Crystal  System  Theory  ¹⁴N isotropic hyperfine coupling constant [MHz]  Nitrogen-14 anisotropic hyperfine parameter (A∥ − a)/2 [MHz]  C$_Q$(¹⁴N) [MHz]  Local spin population from Voronoi analysis [electrons]
beta-silicon nitride  Fe interstitial ($\mathrm{Fe_{i}}$), charge +1, spin 3/2, about S6 symmetry, nucleus: N with 3 Si at 1.75 to 1.76 Å, 2.44 Å from the atom with the most spin, mean of 6 alike  DD-PBE0 on HSE06 geometries  2.40  0.62  -1.58  0.016